Simulation summary

Q: What does r2SCAN+rVV10 give for perovskite SrTiO3 with 4 La for Sr and 4 Al for Ti in 8 formula units (one quasi-random cell, stress-free) (remark: not checked against measurements)?
A: The relative energy ΔE referenced to 0.5 perovskite SrTiO3 and 0.5 perovskite LaAlO3 is 65.3 meV per formula unit.